Computed values

When substitutional Mg on the Zn site adjacent to a Zn-on-Ga antisite defect in GaInO4Zn in P2/m (Ga and Zn ordered in rows, charge 0, spin 1/2, about C1 symmetry, nucleus: In with 6 O at 2.16 to 2.21 Å, 4.61 Å from the atom with the most spin) is calculated with PBEsol on HSE06 geometries, the quadrupole coupling eQVzz/h of ¹¹⁵In is 141 MHz and the net spin on the atom (in its Voronoi cell) is 0.000 electrons.